Computed values

Crystal; Symmetry; Case; Functional; Remark; Result
BiZnK₄As; R3m; +1% (101̄0) biaxial strain; DFT-PBE; -; "E(ε) − E(0) 0.747 meV/atom; average in-plane stress (σxx + σyy)/2 (tensile > 0) 0.282 GPa"
Zn₂Hg₂S₃Se; P3m1; +2.4% (112̄0) biaxial strain; Stillinger-Weber (force field); -; "E(ε) − E(0) 9.140 meV/atom; average in-plane stress (σxx + σyy)/2 (tensile > 0) 2.524 GPa"
ordered In₀.₅Ga₀.₅S; P3̄m1; -0.75% (0001) biaxial strain; PET-OMAD-S+D3(BJ) (machine-learned potential); -; "E(ε) − E(0) 0.899 meV/atom; average in-plane stress (σxx + σyy)/2 (tensile > 0) -0.869 GPa"
LaLuAl2O6; R32; +2% uniaxial strain along [0001]; MACE-MPA-0+D3(BJ) (machine-learned potential); -; "E(ε) − E(0) 4.373 meV/atom; tension-positive uniaxial stress 6.633 GPa"
Ba2SnTiO6; P4/mmm; +3% uniaxial strain along [100]; PET-OMat-S (machine-learned potential); -; "E(ε) − E(0) 7.480 meV/atom; tension-positive uniaxial stress 5.543 GPa"
Pb3WO5BrCl; Cmcm; -3% biaxial strain in the (010) plane; DFT-r2SCAN; doubtful; E(ε) − E(0) 10.74 meV/atom
AlAuNi₂Sb₂; R3m; -2.4% (0001) biaxial strain; MACE-MPA-0 (machine-learned potential); -; "E(ε) − E(0) 8.307 meV/atom; average in-plane stress (σxx + σyy)/2 (tensile > 0) -3.073 GPa"
sylvanite (AgAuTe₄); -; -4.5% equibiaxial strain in (100), other strain components zero; PET-MAD-S 1.6 (machine-learned potential); -; "E(ε) − E(0) 58.77 meV/atom; average in-plane stress (σxx + σyy)/2 (tensile > 0) -1.547 GPa"
TaWCo6; P4/mmm; -0.8% biaxial strain in the (001) plane; CHGNet 0.3.0 (machine-learned potential); -; "E(ε) − E(0) 0.896 meV/atom; average in-plane stress (σxx + σyy)/2 (tensile > 0) -1.568 GPa"
Al₂Ni₃Pt₃; Pmmm; +2.4% (001) biaxial strain; PET-OMat-S (machine-learned potential); -; "E(ε) − E(0) 10.30 meV/atom; average in-plane stress (σxx + σyy)/2 (tensile > 0) 4.817 GPa"
AlGaIn₄N₆; P3m1; +1% axial strain in the [112̄0] direction; GFN1-xTB (tight binding); -; "E(ε) − E(0) 0.452 meV/atom; tension-positive uniaxial stress 0.918 GPa"
SnZn₂GeO₆; R3; +2% (0001) biaxial strain; rigid-ion Morse (force field); -; "E(ε) − E(0) 10.37 meV/atom; average in-plane stress (σxx + σyy)/2 (tensile > 0) 7.724 GPa"
ZrSe₂ (zirconium(IV) selenide); P3̄m1; -3% axial strain in the [112̄0] direction; GFN1-xTB (tight binding); doubtful: it relaxed to a cell whose proportions differ from the given one's by over 8%; "E(ε) − E(0) 5.184 meV/atom; tension-positive uniaxial stress -2.308 GPa"
Mo2S3Te; P-6m2; +2% biaxial strain in the (0001) plane, other dimensions held; PBE+D3(BJ); -; "E(ε) − E(0) 10.64 meV/atom; average in-plane stress (σxx + σyy)/2 (tensile > 0) 4.643 GPa"
GaIn₃Se₃S; P3m1; -2% (0001) biaxial strain; PET-MAD-S 1.6+D3(BJ) (machine-learned potential); -; "E(ε) − E(0) 6.913 meV/atom; average in-plane stress (σxx + σyy)/2 (tensile > 0) -2.112 GPa"
Zn₅MgS₄Te₂; P3m1; +4.5% equibiaxial strain in (0001), other strain components zero; PET-OMAD-S (machine-learned potential); -; "E(ε) − E(0) 34.67 meV/atom; average in-plane stress (σxx + σyy)/2 (tensile > 0) 4.933 GPa"
ordered Zn₀.₅Cd₀.₅Te; R3m; +2.25% equibiaxial strain in (0001), other strain components zero; bond-order (force field); -; "E(ε) − E(0) 10.21 meV/atom; average in-plane stress (σxx + σyy)/2 (tensile > 0) 2.212 GPa"
ordered SnS₀.₇₅Se₀.₂₅; Cmmm; +2.25% (001) biaxial strain; MACE-MPA-0 (machine-learned potential); -; "E(ε) − E(0) 6.444 meV/atom; average in-plane stress (σxx + σyy)/2 (tensile > 0) 1.770 GPa"
AgCu2Sn; Pm; +2.4% uniaxial strain along [001]; DFT-r2SCAN; doubtful; E(ε) − E(0) 1.259 meV/atom
FeMnB₂; P2₁/m; +0.5% (001) biaxial strain; MACE-MPA-0 (machine-learned potential); -; "E(ε) − E(0) 0.591 meV/atom; average in-plane stress (σxx + σyy)/2 (tensile > 0) 2.424 GPa"
Mo₃NaSe₃; P6₃/m; -0.5% (112̄0) biaxial strain; GFN1-xTB (tight binding); -; "E(ε) − E(0) 0.449 meV/atom; average in-plane stress (σxx + σyy)/2 (tensile > 0) -0.783 GPa"
ScPb2SbO6; Imm2; -0.8% biaxial strain in the (100) plane; PET-MAD-S 1.6 (machine-learned potential); -; "E(ε) − E(0) 1.292 meV/atom; average in-plane stress (σxx + σyy)/2 (tensile > 0) -1.942 GPa"
ZnHgSeTe; R3m; -1% (101̄0) biaxial strain; SevenNet-l3i5 (machine-learned potential); -; "E(ε) − E(0) 1.117 meV/atom; average in-plane stress (σxx + σyy)/2 (tensile > 0) -0.591 GPa"
Hf2GeSiTe2; P-4m2; +3% biaxial strain in the (001) plane; DFT-PBEsol; doubtful; E(ε) − E(0) 3.261 meV/atom